Simulation summary

rev-vdW-DF2 run on Rh(CH₂CHCH₂)(CO)₂* + O* → Rh(CH₂CHCH)(CO)₂* + OH* on Rh(100) (remark: this method missed its lab check) finished: Ea relative to separately adsorbed reactants = 0.84 eV